Computed values

Within LDA, a two-dimensional (2D) nanosheet of ScSbSeSTe (remark: doubtful: it includes the strain energy of another functional's geometry) is found to have an energy of mixing from ScSbSe2Te and ScSbS2Te as such sheets of -0.173 meV/atom.
A two-dimensional (2D) nanosheet of Sc2Sb2Se3STe2 was studied in LDA (remark: doubtful: it includes the strain energy of another functional's geometry), where its energy of mixing from ScSbSe2Te and ScSbS2Te as such sheets equals -16.18 meV/atom.